Computed values

At the r2SCAN meta-GGA level, O interstitial in low-density amorphous InGaZnO4 (4.75 g/cm³) (site where it relaxes to a peroxide ion in the 0 charge state, with one O coordinated to In at 2.17 and 2.25 Å and the other to Zn at 2.09 Å and In at 2.16 Å) (remark: a learned potential made the glass; not checked against measurements, and a related check on crystals missed; a single hole may be bound too weakly; one site in one model; includes a lasting rearrangement of the glass) shows an E_CBM - E(-/2-) of 1.17 eV and an E(-/2-) - E_VBM of 0.44 eV.
According to HISS, the F_O defect in a-In-Ga-Zn-O with a cation ratio of In:Ga:Zn = 5:1:3 (where the removed O had bonds to Zn (1.99 and 2.12 Å) and In (2.08 and 2.19 Å)) (remark: a learned potential made the glass; not checked against measurements; one site in one model; one of its charges may have a lower form; may include the glass's own relaxation) has an E_CBM - E(+/-) of -0.72 eV.
According to HSE06 hybrid DFT, V_O defect in amorphous Ga-Zn oxide, Ga/Zn = 1/5 (O environment 1Ga + 2Zn, 6-site mean) (remark: a learned potential made the glass; not checked against measurements; the RPA puts such levels lower in energy) has a (+2/0) charge transition level below the conduction band minimum, after any downhill hop in each charge state of 0.31 eV.
According to HSE06 (relaxed in HSE06), O at an interstitial site in amorphous In-Ga-Zn oxide (In:Ga:Zn = 2:1:1 at. ratio) (at a site where it rests at charge 0 as a peroxide ion, with O bonded to In at 2.18 Å, Ga at 2.19 Å, In at 2.24 Å, and O bonded to In at 2.11 Å) (remark: a learned potential made the glass; not checked against measurements, and a related check on crystals missed; one site in one model; a lower form of another sort isn't counted) has an E_CBM - E(0/-) of 0.14 eV, an E_CBM - E(-/2-) of 1.52 eV, an E(0/-) - E_VBM of 2.28 eV and an E(-/2-) - E_VBM of 0.90 eV.
According to HSE06 hybrid DFT, V_N–Mg_B pair in isolated 1L h-BN (remark: the conduction band edge is a weakly bound state; such values missed their lab check) has an E_CBM - E(+/0) of 5.79 eV and an E_CBM - E(0/-) of 1.20 eV.
According to HSE06 (relaxed in HSE06), substitutional F on the O site in amorphous In-Zn-O (In:Zn = 1:3) (4-fold O site, pre-defect distances 1.99/2.02 Å to Zn and 2.13/2.30 Å to In) (remark: a learned potential made the glass; not checked against measurements; one site in one model; one of its charges may have a lower form; includes a lasting rearrangement of the glass) has an E_CBM - E(+/-) of -1.08 eV.
According to HISS, the F_O defect in a-In-Ga-Zn-O with a cation ratio of In:Ga:Zn = 2:3:1 (on the O site with neighbors Ga (1.88 Å), Ga (2.02 Å), Zn (2.12 Å) and In (2.22 Å) in the pristine host) (remark: a learned potential made the glass; not checked against measurements; one site in one model; one of its charges may have a lower form; includes a lasting rearrangement of the glass) has an E_CBM - E(+/-) of -0.85 eV.
According to HSE06 + a hydrogenic model with r2SCAN's band mass, substitutional phosphorus in trigonal Te (P3121) (remark: an unsure finite-size correction; spin-orbit coupling matters here, and is left out; this method missed its lab check) has an E_CBM - E(0/-) of 0.61 eV.
At the HSE06 hybrid DFT level, V_O defect in amorphous Ga-Zn oxide, Ga/Zn = 1/1 (O site coordinated to 3 Ga, mean of 3 sites) (remark: a learned potential made the glass; not checked against measurements; the RPA puts such levels lower in energy) shows an E_CBM - E(2+/0) of 0.19 eV and a (+2/0) charge transition level below the conduction band minimum, after any downhill hop in each charge state of 0.07 eV.
At the HSE06 (relaxed in HSE06) level, an O vacancy holding one H in amorphous In-Mg oxide (In:Mg = 5:1) (mean over sites) (remark: a learned potential made the glass; not checked against measurements; the RPA puts such levels lower in energy; only 6 of 12 sites gave a value; leaves out sites that trap nothing, so probably too deep for the whole film; some of its traps are shallow in r2SCAN, and may ionise in a larger cell) shows an E_CBM - E(+/-) of -1.01 eV and a (+1/-1) charge transition level below the conduction band minimum, after any downhill hop in each charge state of -1.11 eV.
According to HISS, interstitial H in amorphous In2O3 (in cells of 150 atoms) (per-site values, averaged) (remark: a learned potential made the glass; not checked against measurements) has an energy below the CB edge at which the +1 and -1 charge states have equal formation energies (only the hydride counted for -1) of -1.18 eV.
According to DD-PBE0, an interstitial O2 molecule in amorphous Ga-Zn oxide (Ga:Zn = 2:1) (at a site beside a void where it rests at charge 0 as a triplet O2 molecule, with O bonded to no metal, and O bonded to no metal) (remark: a learned potential made the glass; not checked against measurements, and a related check on crystals missed; one site in one model) has an E_CBM - E(0/2-) of 1.21 eV, an E_CBM - E(0/-) of 0.86 eV and an E_CBM - E(-/2-) of 1.56 eV.
According to HSE06 (relaxed in HSE06), interstitial O in amorphous In-Zn oxide (In:Zn = 1:1) (at a site where it rests at charge 0 as a peroxide ion, with O bonded to In at 2.19 Å, In at 2.23 Å, In at 2.30 Å, and O bonded to Zn at 1.99 Å, In at 2.27 Å) (remark: a learned potential made the glass; not checked against measurements, and a related check on crystals missed; one site in one model; includes a lasting rearrangement of the glass) has an E_CBM - E(-/2-) of 1.15 eV and an E(-/2-) - E_VBM of 0.79 eV.
According to HSE06 (relaxed in HSE06), amorphous indium gallium oxide (In:Ga = 2:1 in atomic ratio) with interstitial oxygen (where the defect of charge 0 is a peroxide species, first O coordinated to Ga at 2.07 Å and In at 2.31 and 2.55 Å, second to In at 2.14 and 2.19 Å) (remark: a learned potential made the glass; not checked against measurements, and a related check on crystals missed; the RPA puts such levels lower in energy; one site in one model) has an E_CBM - E(0/2-) of 0.83 eV.
At the HSE06 (relaxed in HSE06) level, vacant O site in amorphous In–Ga–Mg oxide (In:Ga:Mg = 1:1:1) (per-site values, averaged) (remark: a learned potential made the glass; not checked against measurements; the RPA puts such levels lower in energy; at some sites another trap is over 1 eV lower) shows an E_CBM - E(2+/0) of 0.37 eV, a (+2/0) charge transition level below the conduction band minimum, after any downhill hop in each charge state of 0.25 eV and an E_C − ε(+2/0), both charge states at one site of 0.50 eV.
At the r2SCAN meta-GGA level, O at an interstitial site in amorphous In-Ga-Zn oxide (In:Ga:Zn = 2:1:2 at. ratio) (at a site where it rests at charge 0 as a peroxide ion, with O bonded to Ga at 1.97 Å, In at 2.24 Å, and O bonded to Zn at 1.98 Å, Zn at 2.00 Å, Zn at 2.43 Å) (remark: a learned potential made the glass; not checked against measurements, and a related check on crystals missed; the RPA puts such levels lower in energy; one site in one model; a lower form exists; includes a lasting rearrangement of the glass) shows an E_CBM - E(0/2-) of 0.63 eV.
At the HISS level, H at an interstitial site in amorphous In-Si-Zn oxide (In:Si:Zn = 3:1:2 at. ratio) (mean across samples) (remark: a learned potential made the glass; not checked against measurements; some of its traps are shallow in r2SCAN, and may ionise in a larger cell) shows a +1/-1 transition level depth below the conduction band edge, from the global-minimum site of each charge state of -0.14 eV.
At the DD-RSH-CAM level, boron in an interstitial position in Hf1 O4 Zr1 (Cmmm) (remark: a lower state may be missing; a charge may not be stable; the carriers may be the host's own; this method missed its lab check) shows an E_CBM - E(3-/4-) of 0.64 eV.
At the HSE06 (relaxed in HSE06) level, O at an interstitial site in amorphous In-Ga-Zn oxide (In:Ga:Zn = 3:1:2 at. ratio) (where the defect of charge 0 is a peroxide species, first O coordinated to Zn at 1.99 Å and In at 2.29 and 2.36 Å, second to In at 2.15 and 2.48 Å) (remark: a learned potential made the glass; not checked against measurements, and a related check on crystals missed; one site in one model) shows an E_CBM - E(0/-) of 0.62 eV, an E_CBM - E(-/2-) of 1.18 eV, an E(0/2-) - E_VBM of 1.39 eV, an E(0/-) - E_VBM of 1.67 eV and an E(-/2-) - E_VBM of 1.10 eV.
At the HSE06 (relaxed in HSE06) level, interstitial H in amorphous In-Si oxide (In:Si = 5:1) (155-atom sample no. 4) (remark: a learned potential made the glass; not checked against measurements; the RPA puts such levels lower in energy) shows a position of the (+1/-1) defect level below the bottom of the conduction band (energetically most favourable site for each charge, hydride centres only at -1) of -1.02 eV and a +1/-1 transition level depth below the conduction band edge, from the global-minimum site of each charge state of -0.61 eV.
At the HSE06 hybrid DFT level, V_O defect in amorphous In-Ga oxide, In/Ga = 1/2 (S4 (180-atom structural model)) (remark: a learned potential made the glass; not checked against measurements; the RPA puts such levels lower in energy) shows a +2/0 transition level depth below the conduction band edge, from the global-minimum site of each charge state of -0.27 eV.
According to HSE06 (relaxed in HSE06), one H sitting in an O vacancy of amorphous In-Ge oxide having In:Ge = 5:1 (per-site values, averaged) (remark: a learned potential made the glass; not checked against measurements; the RPA puts such levels lower in energy; some of its traps are shallow in r2SCAN, and may ionise in a larger cell) has an E_CBM - E(+/-) of -0.84 eV and a (+1/-1) charge transition level below the conduction band minimum, after any downhill hop in each charge state of -1.08 eV.
At the HISS level, one H sitting in an O vacancy of amorphous In-W oxide having In:W = 5:1 (per-site values, averaged) (remark: a learned potential made the glass; not checked against measurements; single trapped electrons weren't searched, and may be lower in hybrids; some of its traps are shallow in r2SCAN, and may ionise in a larger cell) shows an E_CBM - E(+/-) of -0.14 eV and a (+1/-1) charge transition level below the conduction band minimum, after any downhill hop in each charge state of -0.25 eV.
According to HISS, substitutional N on the O site in amorphous In-Zn-O (In:Zn = 1:2) (where the removed O had bonds to Zn (2.00 and 2.09 Å) and In (2.08 and 2.09 Å)) (remark: a learned potential made the glass; not checked against measurements, and a related check on crystals missed; one site in one model; may include the glass's own relaxation; a lower form of another sort isn't counted) has an E_CBM - E(+/-) of 0.54 eV.
At the HSE06 hybrid DFT level, a molybdenum dopant on a lithium site in ferroelectric LiNbO3 (R3c) (remark: less sure for a partly filled d or f shell; the host's gap is unsure) shows an E_CBM - E(2+/+) of 0.92 eV and an E_CBM - E(+/-) of 0.82 eV.
According to r2SCAN meta-GGA, amorphous tin zinc oxide (Sn:Zn = 1:1 in atomic ratio) with interstitial hydrogen (S5 (155-atom structural model)) (remark: a learned potential made the glass; not checked against measurements; the RPA puts such levels lower in energy) has a position of the (+1/-1) defect level below the bottom of the conduction band (energetically most favourable site for each charge, hydride centres only at -1) of -1.11 eV and a +1/-1 transition level depth below the conduction band edge, from the global-minimum site of each charge state of -0.80 eV.
At the HISS level, O at an interstitial site in amorphous In-Ga-Zn oxide (In:Ga:Zn = 3:1:1 at. ratio) (site hosting a peroxo group at net defect charge 0, with Zn–O (1.97 Å) and Ga–O (2.04 Å) bonds to one atom and two In–O bonds (2.09, 2.19 Å) to the other) (remark: a learned potential made the glass; not checked against measurements, and a related check on crystals missed; one site in one model; includes a lasting rearrangement of the glass) shows an E_CBM - E(0/2-) of 0.84 eV.
At the HISS level, amorphous indium tungsten oxide (In:W = 14:1 in atomic ratio) with interstitial hydrogen (mean across samples) (remark: a learned potential made the glass; not checked against measurements; single trapped electrons weren't searched, and may be lower in hybrids) shows a position of the (+1/-1) defect level below the bottom of the conduction band (energetically most favourable site for each charge, hydride centres only at -1) of -0.84 eV.
At the r2SCAN with HSE06 band edges level, Si on O's site in α-Ga2O3 (R-3c) (remark: an unsure finite-size correction; the host's gap may be too narrow) shows an E_CBM - E(4+/2+) of 0.79 eV.
According to HISS, amorphous indium silicon oxide (In:Si = 14:1 in atomic ratio) with interstitial hydrogen (S1 (152-atom structural model)) (remark: a learned potential made the glass; not checked against measurements) has a position of the (+1/-1) defect level below the bottom of the conduction band (energetically most favourable site for each charge, hydride centres only at -1) of -0.79 eV and a +1/-1 transition level depth below the conduction band edge, from the global-minimum site of each charge state of -0.79 eV.
At the HSE06 hybrid DFT level, interstitial H in amorphous In-Hf-Zn oxide (In:Hf:Zn = 3:1:2) (145-atom sample no. 2) (remark: a learned potential made the glass; not checked against measurements; the RPA puts such levels lower in energy) shows a position of the (+1/-1) defect level below the bottom of the conduction band (energetically most favourable site for each charge, hydride centres only at -1) of -0.71 eV and a +1/-1 transition level depth below the conduction band edge, from the global-minimum site of each charge state of -0.65 eV.
At the HSE06 hybrid DFT level, phosphorus in an interstitial position in sinoite (Si2ON2) (remark: a lower state may be missing; the host's gap may be too narrow; this method missed its lab check) shows an E_CBM - E(-/3-) of 1.33 eV.